{"formula": "rhombohedral Mg2LaBiO6", "sg": "R3", "case": "ordered R3 structure with 50% unlike-atom pairs", "xc": "MACE-MPA-0 (machine-learned potential)", "volume [Å³/atom]": 13.3}
{"formula": "CsPbBr3", "sg": "P4/mbm", "xc": "r²SCAN", "calculated minimum direct band gap [eV]": 2.217}
{"formula": "RuMo4Ni", "sg": "P3m1", "case": "at 10 GPa", "xc": "SOGGA", "average DOS within approximately ±0.2 eV of the Fermi level [states/eV per atom]": 0.917}
{"formula": "orthorhombic Zr2N2Te", "sg": "Immm", "case": "+3% biaxial strain parallel to (001)", "xc": "SOGGA11", "median optical excitation energy [eV]": 3.818, "strain energy [meV/atom]": 22.02, "⟨σ∥⟩ (tension positive) [GPa]": 6.041}